1. Li₄CaN₂ (space group I4₁/amd): GGA-PBEsol formation energy from the elements -0.56 eV/atom
2. PbHg₂Zn₂Se₅ (space group I4̄m2): r²SCAN+rVV10 formation energy from the elements -0.46 eV/atom
3. HfSe₂ (hafnium(IV) selenide) (space group P2₁/c): r²SCAN+D3(BJ)-ATM formation energy from the elements -1.41 eV/atom
4. BeAg₂SnTe₄ (space group I4̄2m): r²SCAN+rVV10 (remark: doubtful: it includes the strain energy of another functional's geometry) formation energy from the elements -0.18 eV/atom
5. Sc₃S₂ (space group R3̄m): DFT-LDA formation energy from the elements -1.70 eV/atom
6. Na2HgBr2Cl2 (space group Cmmm): SCAN formation energy from the elements -1.43 eV/atom
7. TiZnIn₂ (space group P4/mmm): AM05 formation energy from the elements -0.16 eV/atom
8. In₂Al₂PBi₃ (space group P3m1): BLYP formation energy from the elements -0.17 eV/atom
9. SrIrAs (space group P6₃/mmc): PET-OMat-S (machine-learned potential) formation energy from the elements -0.68 eV/atom
10. YSc₃As₃S (space group Amm2): r²SCAN formation energy from the elements -1.82 eV/atom
11. Ti₄Mo₄C₃N (space group I4mm): rSCAN (remark: doubtful: it includes the strain energy of another functional's geometry) formation energy from the elements -0.80 eV/atom
12. Hg₂Be₃S₄Se (space group R3m): optB86b-vdW (remark: doubtful: it includes the strain energy of another functional's geometry) formation energy from the elements -0.61 eV/atom